Simulation summary

compound & symmetry & case & method & remark & surface energy [J m⁻²] \\
\hline
sulvanite (Cu$_{3}$VS$_{4}$) & - & (211)-oriented surface & DFT (r2SCAN) & may be polar & 0.7 \\
(001) CrGa$_{2}$ surface & P4/mmm & - & DFT (r2SCAN) & - & 1.3 \\
(211) La$_{3}$Ni$_{4}$Ga$_{4}$ surface & I-43m & - & DFT (r2SCAN) & - & 1.2 \\
(210) Pd$_{4}$AlSi surface & Pnma & - & DFT (r2SCAN) & - & 1.5 \\
(011) CdSiAsP surface & I2$_{1}$2$_{1}$2$_{1}$ & - & DFT (r2SCAN) & - & 0.8 \\
In2S & R-3m & (10-11) surface & r²SCAN+rVV10 & - & 0.3 \\
Ti2CrRh & P4/mmm & (210) surface & DFT (r2SCAN) & - & 2.5 \\
HgBeSi2N4 & I-4 & (100) surface & DFT (r2SCAN) & - & 1.6 \\
(10-1) Ti$_{3}$ON surface & C2/m & - & DFT (r2SCAN) & - & 1.6 \\
(100) Cd$_{3}$TeSe$_{2}$ surface & Imm2 & - & DFT (r2SCAN) & - & 0.3 \\
AgIn2AsTe2 & I-4m2 & (001) surface & DFT (r2SCAN) & - & 0.2 \\
Pd4AlGe3 & Cm & (31-1) surface & DFT (r2SCAN) & - & 1.0 \\